DFT results

[HSE06 on r2SCAN geometries] amorphous In-Ga-Zn oxide (In:Ga:Zn = 1:3:6), O atom (bonded to 2 In and 2 Zn; 2.88 Å from the defect) at an O vacancy holding two H (charge 0; as two H on metals; the missing O was bonded to 3 In and 1 Zn; nearest metals Zn at 2.3 Å, In at 2.3 Å, In at 2.4 Å, In at 2.5 Å and In at 3.0 Å) (remark: such values missed their lab check; a learned potential made the glass; the sign means little, as η is near 1): ¹⁷O quadrupole coupling constant (C_Q) = -2.00 MHz
[LAK on r2SCAN geometries] amorphous In-Ga-O with In:Ga = 1:1, O atom (bonded to 2 In and 1 Ga; 2.25 Å from the defect) at an O vacancy (charge +2; the missing O was bonded to 1 In and 2 Ga; nearest metals Ga at 2.1 Å, In at 2.3 Å, Ga at 2.4 Å, Ga at 3.0 Å and In at 3.5 Å) (remark: such values missed their lab check; a learned potential made the glass): ¹⁷O quadrupole coupling constant (C_Q) = 4.70 MHz
[LAK on r2SCAN geometries] a-In–Ga–Zn–O with cation ratio In:Ga:Zn = 1:4:1, O atom (bonded to 1 In, 1 Ga and 1 Zn at 1.83 to 2.06 Å), pristine structure from quench run 3 (remark: such values missed their lab check; a learned potential made the glass): ¹⁷O quadrupole coupling constant (C_Q) = 4.94 MHz
[DFT-r2SCAN] amorphous In-Ga-O with In:Ga = 2:1, O atom (bonded to 2 In and 1 Ga; 2.66 Å from the defect) at an O vacancy holding one H (charge -1; as H on metal; the missing O was bonded to 2 In and 1 Ga; nearest metals Ga at 1.8 Å, In at 2.0 Å, In at 2.4 Å, In at 3.4 Å and In at 3.5 Å) (remark: such values missed their lab check; a learned potential made the glass; it may ionize in a larger cell; metals trap two of the electrons, and in HSE06 such forms are almost never as stable as charge +1; includes a lasting rearrangement of the glass): ¹⁷O quadrupole coupling constant (C_Q) = 3.86 MHz, ηQ = 0.44